Simulation summary

- InGaZnO4 in the amorphous phase, Ga atom (bonded to 5 O; 2.62 Å from the defect) at interstitial H (charge +1; as a hydroxyl; nearest metals Zn at 2.2 Å, In at 2.5 Å, In at 2.6 Å, Ga at 2.6 Å and In at 2.7 Å): DFT (r2SCAN) (remark: not checked against measurements; a learned potential made the glass; without the cell's charged background, about 0.2 eV higher per unit of positive charge; with the core hole its sign may differ) initial-state Ga 1s binding-energy shift (relative to its element's mean in the defect-free film) 0.07 eV, initial-state Ga 1s binding-energy shift (relative to the same atom without the defect) 0.50 eV